Calculated properties

At the r2SCAN level, Pb₂RuCaO₆ (R3̄, rhombohedral) shows a unit cell dimension a of 5.935 Å, a length of lattice vector c of 13.55 Å, a density ρ of 7.854 g/cc and a mean nearest-neighbor separation of 2.075 Å.
According to r2SCAN, Zn₅Cd₂MgSe₈ (P3m1, trigonal) has a unit cell dimension a of 4.098 Å, a length of lattice vector c of 27.11 Å, a density ρ of 5.087 g/cc and a mean nearest-neighbor separation of 2.489 Å.